[r2SCAN meta-GGA] HoP2Rh2(112) [P4/nmm]: γ_surf = 0.99 J m⁻²